DFT results

Formula	Symmetry	System	Functional	Remark	Result
wurtzite AlN	P63mc	Ge on Al's site next to interstitial H, in its lowest form at each charge	DFT-HSE06	not checked against measurements	change in defect formation energy at -1.5% volumetric strain under hydrostatic deformation, charge state 0 76 meV; change in defect formation energy at +1.5% volumetric strain under hydrostatic deformation, charge state 0 -74 meV; change in defect formation energy at -2% biaxial strain in the (001) plane for charge state 0 13 meV; change in defect formation energy at +2% biaxial strain in the (001) plane for charge state 0 -20 meV; strain-induced shift in formation energy for the lowest-energy defect orientation, uniaxial stress along [100], -1% strain, q = 0 3 meV; strain-induced shift in formation energy for the lowest-energy defect orientation, uniaxial stress along [100], +1% strain, q = 0 -5 meV
monoclinic HfO2	P21/c	Al on Hf's site next to N on O's site, in its lowest form at each charge	DFT-HSE06	the pair may not be bound; not checked against measurements	variation in defect formation energy with Fermi level at the top of the valence band, charge state -2, isotropic volume change of -1.5% 2 meV; variation in defect formation energy with Fermi level at the top of the valence band, charge state -2, isotropic volume change of +1.5% 27 meV; change in defect formation energy at -2% biaxial strain in the (001) plane for charge state -2, with the Fermi level at the VBM -83 meV; change in defect formation energy at +2% biaxial strain in the (001) plane for charge state -2, with the Fermi level at the VBM 28 meV; strain-induced shift in formation energy for charge state q = -2 with E_F at the valence band maximum, uniaxial stress along [100], ε = -1% 82 meV; strain-induced shift in formation energy for charge state q = -2 with E_F at the valence band maximum, uniaxial stress along [100], ε = +1% -80 meV
diamond cubic Si	Fd-3m	Zn on Si's site next to interstitial Cu, in its lowest form at each charge	DFT-HSE06	-	variation in defect formation energy with Fermi level at the top of the valence band, charge state -1, isotropic volume change of -1.5% 70 meV; variation in defect formation energy with Fermi level at the top of the valence band, charge state -1, isotropic volume change of +1.5% -70 meV; formation energy shift for q = -1 at E_F = E_V under -2% in-plane biaxial strain on (001), energetically preferred orientation 10 meV; formation energy shift for q = -1 at E_F = E_V under +2% in-plane biaxial strain on (001), energetically preferred orientation -302 meV; strain-induced shift in formation energy for the lowest-energy defect orientation, uniaxial stress along [110], -1% strain, q = -1, E_F = E_VBM -59 meV; strain-induced shift in formation energy for the lowest-energy defect orientation, uniaxial stress along [110], +1% strain, q = -1, E_F = E_VBM -79 meV
beta-SiC	-	N at the C position next to H in an interstitial position (N_C–H_i), in its lowest form at each charge	DFT-HSE06	not checked against measurements	change in defect formation energy at -1.5% volumetric strain under hydrostatic deformation, charge state 0 -11 meV; change in defect formation energy at +1.5% volumetric strain under hydrostatic deformation, charge state 0 10 meV; formation energy relative to the unstrained crystal at -2% biaxial strain in the (001) plane, most stable orientation, defect charge 0 -30 meV; formation energy relative to the unstrained crystal at +2% biaxial strain in the (001) plane, most stable orientation, defect charge 0 15 meV; strain-induced shift in formation energy for the lowest-energy defect orientation, uniaxial stress along [110], -1% strain, q = 0 -24 meV; strain-induced shift in formation energy for the lowest-energy defect orientation, uniaxial stress along [110], +1% strain, q = 0 -7 meV
α-quartz SiO2	P3_221	P at the Si position next to a native O interstitial (P_Si–O_i), in its lowest form at each charge	DFT-HSE06	not checked against measurements	variation in defect formation energy with Fermi level at the top of the valence band, charge state -1, isotropic volume change of -1.5% 49 meV; variation in defect formation energy with Fermi level at the top of the valence band, charge state -1, isotropic volume change of +1.5% -43 meV; change in defect formation energy at -2% biaxial strain in the (001) plane for charge state -1, with the Fermi level at the VBM 263 meV; change in defect formation energy at +2% biaxial strain in the (001) plane for charge state -1, with the Fermi level at the VBM -224 meV; strain-induced shift in formation energy for the lowest-energy defect orientation, uniaxial stress along [100], -1% strain, q = -1, E_F = E_VBM 55 meV; strain-induced shift in formation energy for the lowest-energy defect orientation, uniaxial stress along [100], +1% strain, q = -1, E_F = E_VBM -72 meV
zinc-blende AlAs	F-43m	vacant Al site (VAl), in its lowest form at each charge	DFT-HSE06	the spin is unsure; not checked against measurements	variation in defect formation energy with Fermi level at the top of the valence band, charge state -1, isotropic volume change of -1.5% -64 meV; variation in defect formation energy with Fermi level at the top of the valence band, charge state -1, isotropic volume change of +1.5% 40 meV; formation energy shift for q = -1 at E_F = E_V under +2% in-plane biaxial strain on (001), energetically preferred orientation -153 meV; strain-induced shift in formation energy for the lowest-energy defect orientation, uniaxial stress along [110], -1% strain, q = -1, E_F = E_VBM -94 meV; strain-induced shift in formation energy for the lowest-energy defect orientation, uniaxial stress along [110], +1% strain, q = -1, E_F = E_VBM -55 meV
rhombohedral perovskite AlLaO3	-	oxygen divacancy (VO–VO), in its lowest form at each charge	DFT-HSE06	rough, as the host's stress is far from linear; not checked against measurements	change in defect formation energy at -1.5% volumetric strain under hydrostatic deformation, charge state 0 -47 meV; change in defect formation energy at +1.5% volumetric strain under hydrostatic deformation, charge state 0 33 meV; change in defect formation energy at +2% biaxial strain in the (001) plane for charge state 0 40 meV; strain-induced shift in formation energy for the lowest-energy defect orientation, uniaxial stress along [100], -1% strain, q = 0 -46 meV; strain-induced shift in formation energy for the lowest-energy defect orientation, uniaxial stress along [100], +1% strain, q = 0 -5 meV
ZrHfO4	Pc	Co at the Hf position (CoHf), an ordered alloy, in its lowest form at each charge	DFT-HSE06	the supercell may bias an open shell's anisotropy; not checked against measurements	variation in defect formation energy with Fermi level at the top of the valence band, charge state -2, isotropic volume change of -1.5% 56 meV; variation in defect formation energy with Fermi level at the top of the valence band, charge state -2, isotropic volume change of +1.5% -54 meV; change in defect formation energy at -2% biaxial strain in the (001) plane for charge state -2, with the Fermi level at the VBM 1 meV; change in defect formation energy at +2% biaxial strain in the (001) plane for charge state -2, with the Fermi level at the VBM -69 meV; strain-induced shift in formation energy for charge state q = -2 with E_F at the valence band maximum, uniaxial stress along [100], ε = -1% -37 meV; strain-induced shift in formation energy for charge state q = -2 with E_F at the valence band maximum, uniaxial stress along [100], ε = +1% 27 meV
ZnGaInO4	P2/m	Al at the Ga position (AlGa), with its cations ordered, in its lowest form at each charge	DFT-HSE06	not checked against measurements	change in defect formation energy at -1.5% volumetric strain under hydrostatic deformation, charge state 0 -59 meV; change in defect formation energy at +1.5% volumetric strain under hydrostatic deformation, charge state 0 57 meV; change in defect formation energy at -2% biaxial strain in the (001) plane for charge state 0 -52 meV; change in defect formation energy at +2% biaxial strain in the (001) plane for charge state 0 34 meV; ΔE^f (q = 0, σ ∥ [100], ε = -1%) -6 meV; ΔE^f (q = 0, σ ∥ [100], ε = +1%) 5 meV
zinc-blende GaP	-	Si at the Ga position (SiGa), in its lowest form at each charge	DFT-HSE06	not checked against measurements	variation in defect formation energy with Fermi level at the top of the valence band, charge state +1, isotropic volume change of -1.5% -27 meV; variation in defect formation energy with Fermi level at the top of the valence band, charge state +1, isotropic volume change of +1.5% 27 meV; change in defect formation energy at -2% biaxial strain in the (001) plane for charge state +1, with the Fermi level at the VBM 39 meV; change in defect formation energy at +2% biaxial strain in the (001) plane for charge state +1, with the Fermi level at the VBM 177 meV; strain-induced shift in formation energy for charge state q = +1 with E_F at the valence band maximum, uniaxial stress along [110], ε = -1% 50 meV; strain-induced shift in formation energy for charge state q = +1 with E_F at the valence band maximum, uniaxial stress along [110], ε = +1% 44 meV
diamond (C)	-	substitutional Y (YC), in its lowest form at each charge	DFT-HSE06	the spin is unsure	variation in defect formation energy with Fermi level at the top of the valence band, charge state +1, isotropic volume change of -1.5% 738 meV; variation in defect formation energy with Fermi level at the top of the valence band, charge state +1, isotropic volume change of +1.5% -723 meV; formation energy shift for q = +1 at E_F = E_V under -2% in-plane biaxial strain on (001), energetically preferred orientation 1798 meV; formation energy shift for q = +1 at E_F = E_V under +2% in-plane biaxial strain on (001), energetically preferred orientation -1503 meV; strain-induced shift in formation energy for the lowest-energy defect orientation, uniaxial stress along [110], -1% strain, q = +1, E_F = E_VBM 314 meV; strain-induced shift in formation energy for the lowest-energy defect orientation, uniaxial stress along [110], +1% strain, q = +1, E_F = E_VBM -523 meV
beta-Ga2O3	-	C in an interstitial position (C_i), in its lowest form at each charge	DFT-HSE06	not checked against measurements	variation in defect formation energy with Fermi level at the top of the valence band, charge state +4, isotropic volume change of -1.5% 253 meV; variation in defect formation energy with Fermi level at the top of the valence band, charge state +4, isotropic volume change of +1.5% -261 meV; change in defect formation energy at -2% biaxial strain in the (001) plane for charge state +4, with the Fermi level at the VBM 253 meV; change in defect formation energy at +2% biaxial strain in the (001) plane for charge state +4, with the Fermi level at the VBM 116 meV; strain-induced shift in formation energy for charge state q = +4 with E_F at the valence band maximum, uniaxial stress along [100], ε = -1% -67 meV; strain-induced shift in formation energy for charge state q = +4 with E_F at the valence band maximum, uniaxial stress along [100], ε = +1% 71 meV
baddeleyite (ZrO2)	-	F at the O position next to F in an interstitial position (F_O–F_i), in its lowest form at each charge	DFT-HSE06	not checked against measurements	change in defect formation energy at -1.5% volumetric strain under hydrostatic deformation, charge state 0 9 meV; change in defect formation energy at +1.5% volumetric strain under hydrostatic deformation, charge state 0 -6 meV; change in defect formation energy at -2% biaxial strain in the (001) plane for charge state 0 -18 meV; change in defect formation energy at +2% biaxial strain in the (001) plane for charge state 0 -4 meV; ΔE^f (q = 0, σ ∥ [100], ε = -1%) -47 meV; ΔE^f (q = 0, σ ∥ [100], ε = +1%) 39 meV
A-type La2O3	-	Ge at the La position (GeLa), in its lowest form at each charge	DFT-HSE06	not checked against measurements	variation in defect formation energy with Fermi level at the top of the valence band, charge state +1, isotropic volume change of -1.5% 4 meV; variation in defect formation energy with Fermi level at the top of the valence band, charge state +1, isotropic volume change of +1.5% -22 meV; change in defect formation energy at -2% biaxial strain in the (001) plane for charge state +1, with the Fermi level at the VBM -433 meV; change in defect formation energy at +2% biaxial strain in the (001) plane for charge state +1, with the Fermi level at the VBM 358 meV; strain-induced shift in formation energy for the lowest-energy defect orientation, uniaxial stress along [100], -1% strain, q = +1, E_F = E_VBM -3 meV; strain-induced shift in formation energy for the lowest-energy defect orientation, uniaxial stress along [100], +1% strain, q = +1, E_F = E_VBM 43 meV
alpha-Al2O3	R-3c	Cr on Al's site, in its lowest form at each charge	DFT-HSE06	the supercell may bias an open shell's anisotropy; not checked against measurements	change in defect formation energy at -1.5% volumetric strain under hydrostatic deformation, charge state 0 77 meV; change in defect formation energy at +1.5% volumetric strain under hydrostatic deformation, charge state 0 -74 meV; change in defect formation energy at -2% biaxial strain in the (001) plane for charge state 0 163 meV; change in defect formation energy at +2% biaxial strain in the (001) plane for charge state 0 -163 meV; strain-induced shift in formation energy for the lowest-energy defect orientation, uniaxial stress along [100], -1% strain, q = 0 29 meV; strain-induced shift in formation energy for the lowest-energy defect orientation, uniaxial stress along [100], +1% strain, q = 0 -28 meV
α-Ti	-	substitutional Li (LiTi)	DFT-PBEsol	this method missed its lab check	change in defect formation energy at -1.5% volumetric strain under hydrostatic deformation -25 meV; change in defect formation energy at +1.5% volumetric strain under hydrostatic deformation 20 meV; E_f(ε) − E_f(0) for biaxial strain ε = -2% in the (001) plane -48 meV; E_f(ε) − E_f(0) for biaxial strain ε = +2% in the (001) plane 22 meV; strain-induced shift in formation energy, uniaxial stress along [100], ε = -1% -2 meV; strain-induced shift in formation energy, uniaxial stress along [100], ε = +1% 9 meV